Calculations on an O atom (bonded to 3 In and 1 Ga; 3.99 Å from the defect) at an O vacancy (charge 0; the missing O was bonded to 2 In and 2 Zn; nearest metals Zn at 1.5 Å, In at 1.9 Å, In at 2.0 Å, Zn at 2.9 Å and Zn at 3.5 Å) in amorphous indium gallium zinc oxide with an atomic ratio of In:Ga:Zn = 5:1:3 with r2SCAN (remark: such values missed their lab check; a learned potential made the glass; the structure isn't a minimum in HSE06) yield a C_Q(¹⁷O) of 2.73 MHz and an electric field gradient asymmetry parameter of 0.43.
Calculations on an O atom (bonded to 3 In and 1 Ga; 2.97 Å from the defect) at an O vacancy holding two H (charge +2; as one H on metal and a hydroxyl; the missing O was bonded to 1 In and 2 Ga; nearest metals Ga at 1.9 Å, In at 2.2 Å, Ga at 2.5 Å, Ga at 2.8 Å and Ga at 3.6 Å) in amorphous In-Ga oxide (In:Ga = 1:2) with HSE06 on r2SCAN geometries (remark: such values missed their lab check; a learned potential made the glass) yield a C_Q(¹⁷O) of -1.29 MHz.
Calculations on an O atom (bonded to 2 In and 1 Zn; 3.75 Å from the defect) at an O vacancy with one H 3.4 Å away (charge -1; as H on metal; the missing O was bonded to 1 In, 1 Ga and 2 Zn; the metals nearest to the vacant site are In at 1.4 Å, In at 2.1 Å, In at 2.1 Å, Zn at 3.0 Å and Ga at 3.4 Å) in amorphous In-Ga-Zn oxide (In:Ga:Zn = 4:2:3) with HSE06 on r2SCAN geometries (remark: such values missed their lab check; a learned potential made the glass; metals trap two of the electrons, and in HSE06 such forms are almost never as stable as charge +1) yield a C_Q(¹⁷O) of 5.62 MHz.
Calculations on an O atom (bonded to 4 In; 3.61 Å from the defect) at an O vacancy holding two H (charge +2; as one H on metal and a hydroxyl; the missing O was bonded to 3 In; nearest metals In at 2.0 Å, In at 2.3 Å, In at 2.7 Å, Zn at 2.8 Å and In at 3.5 Å) in a-InZnO (In:Zn = 5:1) with r2SCAN (remark: such values missed their lab check; a learned potential made the glass; the sign means little, as η is near 1) yield a C_Q(¹⁷O) of 3.01 MHz and an electric field gradient asymmetry parameter of 0.94.
With LAK on r2SCAN geometries, we obtain for an O atom (bonded to 1 Ga and 3 Zn; to 1 Ga and 2 Zn without the defect; 3.33 Å from the defect) at an O vacancy holding one H (charge -1; as H on metal; the missing O was bonded to 1 Ga and 2 Zn; nearest metals Zn at 1.5 Å, Ga at 1.6 Å, Zn at 1.9 Å, Ga at 3.2 Å and Zn at 3.2 Å) in a-GaZnO (Ga:Zn = 1:2) (remark: such values missed their lab check; a learned potential made the glass; metals trap two of the electrons, and in HSE06 such forms are almost never as stable as charge +1) a C_Q(¹⁷O) of 2.83 MHz.
With LAK on r2SCAN geometries, we obtain for an O atom (of a hydroxyl; neighbours In at 2.15 Å (which has 6 O), In at 2.36 Å (6 O), In at 2.47 Å (6 O); H at 0.972 Å; 0.97 Å from the defect) at interstitial H (charge -1; as a hydroxyl; nearest metals In at 2.7 Å, In at 2.9 Å, Ga at 3.1 Å, Ga at 3.2 Å and In at 3.2 Å) in amorphous indium gallium zinc oxide with an atomic ratio of In:Ga:Zn = 1:2:1 (remark: such values missed their lab check; a learned potential made the glass; metals trap two of the electrons, and in HSE06 such forms are almost never as stable as charge +1; includes a lasting rearrangement of the glass) a C_Q(¹⁷O) of -6.24 MHz and an electric field gradient asymmetry parameter of 0.28.
With LAK on r2SCAN geometries, we obtain for an O atom (bonded to 2 In, 1 Ga and 1 Zn; 2.57 Å from the defect) at an O vacancy holding one H (charge -1; as H on metal; the missing O was bonded to 1 In, 1 Ga and 1 Zn; nearest metals Ga at 1.5 Å, In at 1.9 Å, Zn at 2.4 Å, Ga at 3.4 Å and Ga at 3.6 Å) in amorphous indium gallium zinc oxide with an atomic ratio of In:Ga:Zn = 2:1:1 (remark: such values missed their lab check; a learned potential made the glass; it may ionize in a larger cell; metals trap two of the electrons, and in HSE06 such forms are almost never as stable as charge +1) a C_Q(¹⁷O) of -2.27 MHz.
With HSE06 on r2SCAN geometries, we obtain for an O atom (bonded to 1 In and 3 Zn; 2.92 Å from the defect) at an O vacancy holding one H (charge +1; as H on metal; the missing O was bonded to 4 Zn; nearest metals Zn at 1.9 Å, Zn at 1.9 Å, Zn at 2.0 Å, Zn at 2.5 Å and Zn at 3.5 Å) in a-InZnO (In:Zn = 1:2) (remark: such values missed their lab check; a learned potential made the glass; the sign means little, as η is near 1) a C_Q(¹⁷O) of -1.78 MHz.
Calculations on an O atom (bonded to 1 In, 1 Ga and 1 Zn; 3.29 Å from the defect) at an O vacancy holding one H (charge -1; as H on metal; the missing O was bonded to 1 In and 2 Ga; nearest metals Ga at 1.8 Å, Ga at 2.0 Å, In at 2.5 Å, Zn at 3.3 Å and Ga at 3.4 Å) in amorphous indium gallium zinc oxide with an atomic ratio of In:Ga:Zn = 1:4:1 with LAK on r2SCAN geometries (remark: such values missed their lab check; a learned potential made the glass; it may ionize in a larger cell; metals trap two of the electrons, and in HSE06 such forms are almost never as stable as charge +1; the sign means little, as η is near 1) yield a C_Q(¹⁷O) of -4.73 MHz.
Calculations on an O atom (bonded to 1 In and 3 Zn; 2.00 Å from the defect) at interstitial H (charge +1; as a hydroxyl; nearest metals In at 2.5 Å, Zn at 2.6 Å, In at 2.6 Å, Zn at 2.7 Å and Zn at 2.8 Å) in amorphous In-Ga-Zn oxide (In:Ga:Zn = 2:1:3) with LAK on r2SCAN geometries (remark: such values missed their lab check; a learned potential made the glass) yield a C_Q(¹⁷O) of 2.31 MHz.
With HSE06 on r2SCAN geometries, we obtain for an O atom (bonded to 3 In; 3.33 Å from the defect) at interstitial H (charge -1; as a hydroxyl; nearest metals In at 2.4 Å, In at 2.7 Å, In at 2.8 Å, Ga at 2.9 Å and In at 3.4 Å) in amorphous indium gallium zinc oxide with an atomic ratio of In:Ga:Zn = 10:1:1 (remark: such values missed their lab check; a learned potential made the glass; the structure isn't a minimum in HSE06; it may ionize in a larger cell; metals trap two of the electrons, and in HSE06 such forms are almost never as stable as charge +1; includes a lasting rearrangement of the glass) a C_Q(¹⁷O) of 5.67 MHz.
With r2SCAN, we obtain for an O atom (bonded to 2 Ga and 1 Zn at 1.83 to 2.07 Å) in amorphous Ga-Zn oxide (Ga:Zn = 1:1) (defect-free, quenched sample 6) (remark: such values missed their lab check; a learned potential made the glass) a C_Q(¹⁷O) of 4.98 MHz and an electric field gradient asymmetry parameter of 0.62.
With HSE06 on r2SCAN geometries, we obtain for an O atom (bonded to 3 In; 3.43 Å from the defect) at interstitial H (charge -1; as a hydroxyl; nearest metals In at 2.4 Å, In at 2.7 Å, In at 2.7 Å, In at 3.0 Å and Ga at 3.2 Å) in amorphous In-Ga-Zn oxide (In:Ga:Zn = 3:1:1) (remark: such values missed their lab check; a learned potential made the glass; the structure isn't a minimum in HSE06; it may ionize in a larger cell; metals trap two of the electrons, and in HSE06 such forms are almost never as stable as charge +1) a C_Q(¹⁷O) of 3.85 MHz.
With HSE06 on r2SCAN geometries, we obtain for an O atom (neighbours Ga at 1.86 Å (which has 4 O), Ga at 1.98 Å (6 O), In at 2.19 Å (6 O); 2.5 Å from the defect) at interstitial H (charge -1; as H on metal; nearest metals In at 1.8 Å, Zn at 2.5 Å, Ga at 2.9 Å, In at 3.1 Å and Ga at 3.1 Å) in a-InGaZnO₄ (cooling rate 3 K/ps) (remark: such values missed their lab check; a learned potential made the glass; usually not the lowest form at this charge; includes a lasting rearrangement of the glass) a C_Q(¹⁷O) of 5.48 MHz and an electric field gradient asymmetry parameter of 0.40.
With r2SCAN, we obtain for an O atom (bonded to 3 In; to 3 In and 1 Zn without the defect; 2.59 Å from the defect) at an O vacancy (charge +2; the missing O was bonded to 1 In and 2 Zn; nearest metals Zn at 2.1 Å, Zn at 2.1 Å, In at 2.5 Å, In at 3.4 Å and Zn at 3.5 Å) in a-InZnO (In:Zn = 1:1) (remark: such values missed their lab check; a learned potential made the glass) a C_Q(¹⁷O) of 5.68 MHz and an electric field gradient asymmetry parameter of 0.40.
Calculations on an O atom (bonded to 1 In and 2 Ga; 3.77 Å from the defect) at an O vacancy (charge +2; the missing O was bonded to 3 Ga; nearest metals Ga at 1.8 Å, Ga at 1.9 Å, Ga at 3.3 Å, Ga at 3.5 Å and Ga at 3.6 Å) in amorphous In-Ga oxide (In:Ga = 1:5) with LAK on r2SCAN geometries (remark: such values missed their lab check; a learned potential made the glass; includes a lasting rearrangement of the glass; the sign means little, as η is near 1) yield a C_Q(¹⁷O) of -3.79 MHz.